Simulation summary

## Sc$_5$SnTe$_5$ in C2/m, (100)-oriented surface, film thickness 6.1 Å
r2SCAN+SOC results
density of states within about 0.2 eV of the Fermi level: 0.453 states/eV per atom

## AuInMg, thin (110)-oriented layer, about 9 Å thick, with silver in place of the outermost gold
vdW-DF3-opt1 results
density of states within about 0.2 eV of the Fermi level: 0.434 states/eV per atom

## CoRh$_2$ in P$\bar{3}$m1, (10$\bar{1}$0)-oriented surface, film thickness 9.1 Å
DFT (PBEsol) results
density of states within about 0.2 eV of the Fermi level: 1.500 states/eV per atom
spin polarisation near the Fermi level: -14.63 %
largest spin moment on one atom: 1.911 μB

## Al$_5$Co$_2$Ni$_2$Pt in P4/mmm, (101)-oriented surface, film thickness 5.5 Å
DFT (r2SCAN) results
density of states within about 0.2 eV of the Fermi level: 0.452 states/eV per atom
spin polarisation near the Fermi level: -1.72 %
largest spin moment on one atom: 1.846 μB

## CoMg$_4$ in C2/c
LDA+SOC results
density of states within about 0.2 eV of the Fermi level: 0.592 states/eV per atom
largest spin moment on one atom: 0.845 μB
largest orbital moment on one atom, in size: 0.073 μB

## GeNTi$_2$ in R$\bar{3}$m, (11$\bar{2}$0)-oriented surface, film thickness 9.0 Å
DFT (PBEsol) results
density of states within about 0.2 eV of the Fermi level: 0.722 states/eV per atom

## Ir$_4$Pt$_5$ in I4/mmm, (100)-oriented surface, film thickness 8.2 Å
DFT (PBEsol) results
density of states within about 0.2 eV of the Fermi level: 1.583 states/eV per atom

## CaCuMg in P$\bar{6}$2m, (10$\bar{1}$0)-oriented surface, film thickness 13.0 Å
DFT (PBEsol) results
remark: doubtful
density of states within about 0.2 eV of the Fermi level: 0.648 states/eV per atom